| formula | symmetry | system | theory | remark | result |
|---|---|---|---|---|---|
| TlSbF6 | R-3 | - | HSE06 hybrid DFT | - | calculated least direct gap 5.63 eV |
| orthorhombic Sc-Pd-Ga compound ScPdGa (101) surface | Pnma | - | r2SCAN meta-GGA | - | surface energy 1.31 J/m2 |
| Sc4GaS3 | I4/mmm | - | r2SCAN meta-GGA | - | phonon-limited resistivity at 300 K along the best direction in r2SCAN 23.12 μΩ cm; ratio of the highest to the lowest resistivity by direction in r2SCAN 1.03; phonon-limited resistivity at 77 K by Ziman's formula in r2SCAN 2.33 μΩ cm; rise of the phonon-limited resistivity with temperature at 300 K in r2SCAN 0.391 % per K; Drude lifetime of the electrons at 300 K in r2SCAN 18.1 fs; plasma energy in r2SCAN 3.39 eV |
| cubic V-Pd-Ga compound V₆PdGa | Pm-3 | - | r2SCAN meta-GGA | - | bulk modulus 157 GPa |
| Ag2ZnSiTe4 | I-4 | - | AMSET without the carriers' screening of phonons (r2SCAN's bands fitted to HSE06's, with spin-orbit coupling) | - | mobility of electrons at 300 K by AMSET 789 cm²/(V s); peak power factor with electrons at 300 K by AMSET 8.2 μW/(cm K²); Seebeck coefficient with 10¹⁹ electrons per cm³ at 300 K by AMSET -135 μV/K; peak figure of merit with electrons at 300 K for an assumed lattice 0.17; mobility of electrons at 300 K by AMSET along the second-best axis 746 cm²/(V s); rate at which polar phonons scatter electrons in the pure crystal at 300 K 12.9 per ps |
| NaRuO2 | C2/m | - | r2SCAN meta-GGA | the magnetic order is undecided | largest atomic moment 0.65 μB; magnetisation 0.27 T; size of the spin polarisation at Fermi level 100 % |
| EuGd2Te4 | P2/m | temperature: 300, mass of: Eu, mass: 40.1 | Boltzmann equation in the hybrid HSE06, with Eu's mass set to 40.1 | without scattering by spins | lattice thermal conductivity along b at 300 K by the Boltzmann equation in HSE06, with one element's mass changed 3.34 W/(m K); lattice thermal conductivity along c at 300 K by the Boltzmann equation in HSE06, with one element's mass changed 1.93 W/(m K) |
| tetragonal KInTe₂ (potassium indium telluride) | I4/mcm | - | r2SCAN meta-GGA | - | calculated band gap 1.35 eV |